Simulation summary

r2SCAN+rVV10 predicts that intermetallic NiCuAl3 in R3m, #160 has a D(E) averaged from about 0.4 eV below to about 0.4 eV above E_F of 0.350 states/eV per atom. SG4 predicts that the (101) surface of TaRu5Si4 in P4/mmm (11.4 Å film) (remark: doubtful: it includes the strain energy of another functional's geometry) has a specific surface energy of 3.2 J/m².